compound & space group & system & functional & result \\
\hline
tetragonal CuCo3PtNi3 & P-4m2 & - & WC & density of states within about 0.2 eV of the Fermi level 1.148 states/eV per atom; spin polarisation near the Fermi level -67.63 %; largest spin moment on one atom 1.779 μB \\
hexagonal chromium mononitride (CrN) & P-6m2 & - & PBEsol & density of states within about 0.2 eV of the Fermi level 0.698 states/eV per atom; mean Fermi velocity 3.342 10⁵ m/s \\
epsilon-Fe2N-type tungsten semicarbide & - & -1.2% biaxial strain in the (10-10) plane & PBEsol & density of states within about 0.2 eV of the Fermi level 0.552 states/eV per atom; energy relative to the unstrained cell 7.217 meV/atom; mean in-plane stress, positive in tension -7.729 GPa \\
rhombohedral RhCo & R-3m & +1% uniaxial strain along [11-20] & PBE & density of states within about 0.2 eV of the Fermi level 1.484 states/eV per atom; mean Fermi velocity 3.445 10⁵ m/s; spin polarisation near the Fermi level -32.36 %; largest spin moment on one atom 1.912 μB; energy relative to the unstrained cell 1.115 meV/atom; uniaxial stress, positive in tension 2.869 GPa \\
W4MoN5 & Amm2 & -1% uniaxial strain along [010] & PBEsol & density of states within about 0.2 eV of the Fermi level 0.525 states/eV per atom \\
rhombohedral Fe2Pt & R32 & - & WC & density of states within about 0.2 eV of the Fermi level 1.057 states/eV per atom; spin polarisation near the Fermi level -51.49 %; largest spin moment on one atom 2.736 μB \\
γ''-NbNi3 & I4/mmm & - & PBE & density of states within about 0.2 eV of the Fermi level 0.417 states/eV per atom; mean Fermi velocity 4.032 10⁵ m/s \\
cubic PbTaO3 & Pm-3m & at 20 GPa & LDA & density of states within about 0.2 eV of the Fermi level 0.376 states/eV per atom \\
monoclinic Ag3Cu3Sn2 & Pm & +1.5% uniaxial strain along [010] & LDA & density of states within about 0.2 eV of the Fermi level 0.249 states/eV per atom; energy relative to the unstrained cell 1.131 meV/atom; uniaxial stress, positive in tension 1.554 GPa \\
orthorhombic TaRe & Cmmm & - & r²SCAN & density of states within about 0.2 eV of the Fermi level 0.463 states/eV per atom; mean Fermi velocity 7.163 10⁵ m/s \\
tetragonal Fe6GeSi & P4/mmm & - & r²SCAN & density of states within about 0.2 eV of the Fermi level 0.447 states/eV per atom; spin polarisation near the Fermi level 1.73 %; largest spin moment on one atom 2.663 μB \\
1T-titanium ditelluride & - & - & r²SCAN+rVV10 & density of states within about 0.2 eV of the Fermi level 0.398 states/eV per atom; mean Fermi velocity 4.016 10⁵ m/s \\